Computed values

- LaZrIn₆ in P4/mmm, No. 123: DFT (r2SCAN) colour CIELAB (L*) 85, colour CIELAB (a*) -2, colour CIELAB (b*) 4, colour CIELAB (C*) 4
- Mn₃Pd₇ in C2/m, No. 12: DFT (r2SCAN) calculated band gap 0.0 eV
- Ba₈Ag₂Sn in P1, No. 1: DFT (r2SCAN) formation energy -0.2 eV per atom
- copper(II) tetrachlorogallate (CuGa₂Cl₈) in P2₁/c, No. 14: r²SCAN+rVV10 shifted to the HSE06 gap refractive index at 589 nm (at 31° from a) 1.75, refractive index at 589 nm (along b) 1.78, refractive index at 589 nm (at 34° from c) 1.84
- LiWBr₆ in C2/m, No. 12: r²SCAN+U+rVV10 mean Bader basin volume (Li) 3.9 Å³, mean Bader basin volume (W) 13.2 Å³, mean Bader basin volume (Br) 34.8 Å³
- MgCu5Zn2 in P4/mmm: DFT (r2SCAN) wavelength (dip in reflectance) 470 nm, reflectance (dip in reflectance) 37 %
- LaY₂AlC in P4/mmm, No. 123: DFT (r2SCAN) states at the Fermi level per eV per atom of its element (La 5d) 0.24, states at the Fermi level per eV per atom of its element (La 4f) 0.024, states at the Fermi level per eV per atom of its element (Y 4d) 0.30, states at the Fermi level per eV per atom of its element (Al 3p) 0.38, states at the Fermi level per eV per atom of its element (C 2p) 0.14
- HfPd₂Zn₃ in P4mm, No. 99: DFT (r2SCAN) unscreened plasma energy of free electrons 4.91 eV, least unscreened plasma energy over polarisations 3.98 eV, lowest plasmon 12.18 eV, plasmonic quality −ε1/ε2 at 633 nm 0.53, sunlight absorbed by an opaque piece 35 %, daylight through a 10 nm film 35 %
- BaAg₂GaS₄ in I222, No. 23: DFT (r2SCAN) mean Bader charge (Ag) 0.45 e, mean Bader charge (Ba) 1.51 e, mean Bader charge (Ga) 1.31 e, mean Bader charge (S) -0.93 e
- W₂CoIr in P4/mmm, No. 123: DFT (r2SCAN) nearest neighbours (Co–Ir) 2.71 Å, nearest neighbours (W–W) 2.71 Å
- BaCu2SiSe3S in P1: r²SCAN+rVV10 field gradient Vzz (Ba) 5.45 ×10²¹ V/m², field gradient's asymmetry (Ba) 0.47, quadrupole coupling size (Ba) 31.1 MHz, highest NQR line (Ba) 16.1 MHz, field gradient Vzz (Si) -1.19 ×10²¹ V/m², field gradient's asymmetry (Si) 0.29
- Ac₂ZnPtO₆ in P2₁/c, No. 14: DFT (r2SCAN) mean Bader charge (Zn) 1.40 e, mean Bader charge (Pt) 1.50 e, mean Bader charge (Ac) 2.29 e, mean Bader charge (O) -1.25 e